Calculated properties

Calculations on Ti<sub>2</sub>PtAl<sub>3</sub> (No. 166) with HSEsol+SOC yield an average volume per atom of 15.2 Å³/atom.
With DFT-LDA, we obtain for TaPtS<sub>2</sub>Te<sub>2</sub> (No. 10) (remark: doubtful: it relaxed to a cell whose proportions differ from the given one's by over 8%) a formation energy of -0.56 eV/atom.
Calculations on Ta<sub>3</sub>Nb<sub>2</sub>Rh (No. 123) with r²SCAN yield a formation energy of -0.20 eV/atom.
Calculations on ordered Cd<sub>0.4</sub>Zn<sub>0.6</sub>S<sub>0.6</sub>Se<sub>0.4</sub> (No. 160) with DFT-LDA yield a calculated band gap of 0.97 eV.
With OFR2, we obtain for Ta<sub>2</sub>Cu (No. 69) (on the lattice of Ta2Au) an average DOS within approximately ±0.2 eV of the Fermi level of 0.761 states/eV per atom and an average band velocity magnitude at E<sub>F</sub> of 4.556 10⁵ m/s.
Calculations on La<sub>2</sub>Cu<sub>3</sub>Al<sub>4</sub>Ge (No. 115) with HSEsol+SOC yield an average DOS within approximately ±0.2 eV of the Fermi level of 0.317 states/eV per atom.
With r²SCAN, we obtain for MgLa<sub>3</sub>O (No. 221) (+1% uniaxial strain along [001]) a crystal density of 5.617 g/cm3, an average nearest-neighbor distance of 2.773 Å, a shortest Mg–X distance (X in the first shell) of 3.613 Å, a distance from magnesium to the furthest atom in its first coordination sphere of 3.636 Å and a mean lateral strain ε<sub>lat</sub> of -0.248 %.
Calculations on Zr2Nb2Ge3 (C2/m) (+2.25% biaxial strain in the (001) plane, other dimensions held) with DFT-LDA yield a calculated band gap of 0.00 eV.